First-principles data

Formula & System & Theory & Result \\
\hline
Sc2BiSbSe4Te2 & sheet, +2% biaxial strain in its plane & DFT-HSE06 & calculated smallest direct gap 1.902 eV \\
A15-type V3Ge & ε_biax = -3% in the (001) plane & r2SCAN+rVV10 & density of states within about 0.2 eV of the Fermi level 1.100 states/eV per atom \\